{"compound": "a-InGaZnO4 (6.9 OH/nm²)", "system": "Al atom (in C2H6Al; bonded to 2 C, and to 2 O of the surface) of reacted AlMe3 (split into C2H6Al (on O) and CH3 (on Ga)), coverage 0.86 per nm²", "method": "HSE06 ΔSCF on r2SCAN+rVV10 geometries", "remark": "its lab check passed, but had no case like this; one small patch, and a learned potential made the glass; the surface is metastable, as it has a lower form; its calibration, in a metal, may not carry over; other products may be lower", "Al 2p3/2 XPS peak position on a binding-energy scale zeroed at the adsorbate-free surface's vacuum level and calibrated with one measured line [eV]": 77.82}
{"compound": "Mo(110), with half a layer of O in threefold hollows (2×1)", "system": "surface Mo atom (bonded to O and 10 Mo, and to F of the adsorbate; 1.1 Å below the adsorbate-free surface's top heavy atom; one of 3 alike) beside intact adsorbed MoF6, coverage 0.89 per nm²", "method": "RPBE ΔSCF on r2SCAN+rVV10 geometries", "remark": "its lab check passed, but had no case like this; partly dissociated, with a bond stretched by over 18%; at best metastable, as a reacted form is lower; a bond of the surface opens", "Fermi-referenced Mo 3d5/2 XPS binding energy calibrated to a single measured peak [eV]": 228.11, "ΔBE(Mo 3d5/2) vs. the substrate peak [eV]": 0.21}
{"compound": "amorphous mixed oxide of indium, gallium and zinc in the atomic proportions 1:2:1", "system": "O atom (bonded to 2 In, 1 Ga and 1 Zn; to 2 In and 1 Ga without the defect; 3.14 Å from the defect) at interstitial H (charge -1; as H on metal; nearest metals Zn at 1.6 Å, Ga at 1.8 Å, In at 3.1 Å, Ga at 3.2 Å and Ga at 3.2 Å)", "method": "DFT-r2SCAN", "remark": "such values missed their lab check; a learned potential made the glass; usually not the lowest form at this charge; the sign means little, as η is near 1", "nuclear quadrupole coupling constant C_Q of ¹⁷O [MHz]": -3.37, "asymmetry ηQ of the quadrupole coupling tensor": 0.94}
{"compound": "B2 AlOs", "method": "LAK", "remark": "not checked against measurements", "product of bulk resistivity and electron mean free path, ρ₀λ, for constant mean free path [×10⁻¹⁶ Ω m²]": 5.65}
{"compound": "IrO2 (iridium oxide)", "space_group": "P42/mnm, no. 136", "system": "Ru-for-O substitution (Ru(O)), rich limits set by the pure elements or spontaneous vacancies, ignoring other compounds", "method": "optB86b-vdW on r2SCAN geometries", "remark": "not checked against measurements", "E_sol(Ru), Ir-rich, μ_Ru = E_bulk(Ru) [eV]": 5.22, "E_sol(Ru), O-rich, μ_Ru = E_bulk(Ru) [eV]": 6.64}
{"compound": "cyclo[CH2CH2CH2CH2CH2CH2]_ads → cyclo[CH2CH2CH2CH2CH2CH]_ads + H_ads at the ruthenium (10-15) surface", "method": "rev-vdW-DF2", "remark": "not checked against measurements", "reaction energy relative to isolated adsorbed species, without coadsorbate interactions [eV]": -0.34}
{"compound": "amorphous In-Ga-Zn oxide (In:Ga:Zn = 5:1:6)", "system": "O atom (neighbours In at 2.09 Å (which has 6 O), In at 2.14 Å (4 O), In at 2.19 Å (6 O), In at 2.38 Å (6 O); 3.1 Å from the defect) at an O vacancy (charge +1; the missing O was bonded to 4 In; nearest metals In at 1.7 Å, In at 2.2 Å, In at 2.3 Å, In at 2.4 Å and Zn at 3.7 Å)", "method": "DFT-r2SCAN", "remark": "a learned potential made the glass; it may ionize in a larger cell; this form is never the stable one in HSE06", "s-projected atomic spin population (PAW sphere) [electrons]": 0.005, "on-site p spin magnetisation within the PAW radius [electrons]": 0.031}
{"compound": "a-HfO2 surface, F surface density 6.7 nm⁻²", "system": "ligand transfer F* + In(CH3)3 → CH3* + InF(CH3)2, which hands CH3 to a top Hf atom (originally bonded to 5 F and 1 O), 1.19 nm² cell", "method": "ωB97M-V//r2SCAN+rVV10", "remark": "r2SCAN+rVV10 missed its lab check on barriers; a higher saddle may lie on the way; a lower path may exist; one patch of a glass that a learned potential made; the barrier may be largely the molecule's release from another site; the ligand ends on another atom; the surface is metastable, as it has a lower form", "overall barrier including desorption (largest rise from any state to a later one) [eV]": 2.41}
{"compound": "gas-phase conversion of NbCl5 to Nb(SiCl3)Cl4 via silylation by SiHCl3 with release of HCl", "method": "ωB97X-D3(BJ)", "length of the newly formed Nb–Si bond in the first product [Å]": 2.57, "Mayer bond order of the first product's new niobium–silicon bond": 0.92, "q_Hirshfeld(Nb) in product 1 [e]": 0.61, "newly formed H–Cl bond distance in product 2 [Å]": 1.28, "MBO(H–Cl) for the new bond in the second product": 0.99}
{"compound": "gas-phase dissociation Co(NH2)(chd)⁺ → Co(NH2) + chd⁺", "system": "chd: 1,3-cyclohexadiene", "method": "ωB97M-V//ωB97X-D3(BJ)", "remark": "not checked against measurements; a ground state's spin is unsure; spin-contaminated", "energy change on dissociation at 0 K [eV]": 3.19}
{"compound": "Al(CH3CH(CH2)CH3)F adsorbed on Al/Ir-terminated IrAl(110)", "method": "RPBE//rev-vdW-DF2", "remark": "the same calculation in rev-vdW-DF2 missed its lab check", "ΔEf [Al(s), CH4(g), HF(g), H2(g) reference] [eV]": 0.47}
{"compound": "hydroxylated monoclinic ZrO2(-111), with 4.5 bridging OH per nm²", "system": "reaction [C6H5N]H* + Hf(NMe2)4 → [C6H5N]Hf(NMe2)3* + HNMe2 (Hf(NMe2)4 = tetrakis(dimethylamido)hafnium) at a full inhibitor layer of aniline (bound by aniline + OH* → C6H6N* + H2O; 2.3 per nm²), less one molecule per cell,, 1.33 nm² cell, gas at 10 Pa", "method": "transition-state theory on rev-vdW-DF2//r2SCAN+rVV10", "remark": "not checked against measurements; from a constrained structure, not a true saddle; the top may be a constrained point on the way into the layer; with estimated vibrations", "lg(k/s⁻¹) for the reaction starting from the adsorbed state, 250 °C": 4.9}